{"compound": "ordered Sn0.4Ge0.6S0.4Se0.6", "space_group": "R3m", "system": "uniaxially strained by -2.25% along [0001], zero transverse strain", "method": "DFT-PBEsol", "remark": "doubtful: it relaxed to a cell whose proportions differ from the given one's by over 8%", "strain energy [meV/atom]": 2.206, "uniaxial stress (+ tensile, − compressive) [GPa]": -1.468}
{"compound": "NaN3", "space_group": "R-3m", "system": "started as R3m", "method": "DFT-PBEsol", "V/N [Å³/atom]": 14.6}
{"compound": "O11 Sc2 Ti4", "space_group": "C2/m", "method": "DFT-PBEsol", "formation energy [eV atom⁻¹]": -3.19}
{"compound": "Al1 Ga1 Mg3 Se6", "space_group": "R3m", "system": "+1.5% uniaxial deformation along [1-100]", "method": "rVV10", "V/N [Å³/atom]": 25.5}
{"compound": "TiNbMg", "space_group": "Imm2", "method": "DFT-r2SCAN", "density ρ [g/cm^3]": 4.944, "nearest-neighbor distance averaged over all atoms [Å]": 2.885, "unit cell dimension a [Å]": 2.951, "b lattice parameter [Å]": 3.985, "cell length c [Å]": 9.429, "mean bond length between the Mg site and its 12 nearest neighbours [Å]": 2.989}
{"compound": "Nb1 Ni1 Si1", "space_group": "P63mc", "method": "DFT-PBEsol", "density ρ [g/cm^3]": 7.358, "nearest-neighbor distance averaged over all atoms [Å]": 2.416, "unit cell dimension a [Å]": 3.990, "cell length c [Å]": 5.883, "mean bond length between the Nb site and its 14 nearest neighbours [Å]": 2.769}
{"compound": "FrK3I4", "space_group": "Cmmm", "method": "HSE06+BSE", "n(589 nm) with excitonic effects": 1.931}
{"compound": "Ca1 Cl2 Cs2 I2", "space_group": "I4/mmm", "system": "+1.5% uniaxial deformation along [100]", "method": "DFT-r2SCAN", "remark": "without LO-TO splitting", "highest phonon wavenumber at q = 0 (without LO–TO splitting) [cm⁻¹]": 245}